{"compound": "free-standing Hf0.5Zr0.5O2 slab (parent phase: tetragonal P42/nmc, orientation: (110), cation layers: 6)", "system": "indexed on a 3.6 × 3.6 × 5.2 Å cell, Hf and Zr in alternate planes, 2×1 cell, bare, held to its symmetry", "method": "HSE06 on r²SCAN+rVV10 geometries", "remark": "not checked against measurements; keeps its phase only while its symmetry is held", "surface energy (mean of both faces) [J m⁻²]": 1.81, "relative energy with the bulk monoclinic (P21/c) phase set to zero [meV per cation]": 618.0, "vacuum-level difference ΔE_vac between the two sides (absolute value) [eV]": 0.00}
{"compound": "a free-standing (110) film of 8 cation layers cut from monoclinic (P21/c) HfO2", "system": "with 3 × (O added as a peroxide) on each face per 38 Å² cell", "method": "r²SCAN on r²SCAN+rVV10 geometries", "remark": "not checked against measurements", "surface energy (mean of both faces, relative to the crystal and free O2 at 0 K) [J m⁻²]": 2.37, "energy measured from the monoclinic (P21/c) bulk and a reservoir of free O2 at 0 K [meV per cation]": 700.3, "energy to add oxygen from O2 to the adsorbate-free film as peroxide, per added atom (negative if downhill) [eV]": 0.557, "vacuum-level difference ΔE_vac between the two sides (absolute value) [eV]": 0.01}
{"compound": "freestanding ZrO2 membrane with (111) faces and 2 cation layers, derived from the polar oIII polymorph (Pca2_1)", "system": "polar axis [001], adsorbed species: OH⁻ (positive face) and H⁺ (negative face), 1 each per 46 Å²", "method": "one-shot HSE06 on r²SCAN+rVV10 orbitals and geometries", "remark": "not checked against measurements", "surface energy (mean of both faces, relative to the crystal and free H2O at 0 K) [J m⁻²]": 0.91, "energy measured from the monoclinic (P21/c) bulk and a reservoir of free H2O at 0 K [meV per cation]": 712.3, "parent-crystal ΔE vs. bulk monoclinic (P21/c) [meV per cation]": 62.4, "reaction energy relative to the bare film per pair of charges added to the surfaces, with uptake of H2O (negative if favorable) [eV]": -1.266}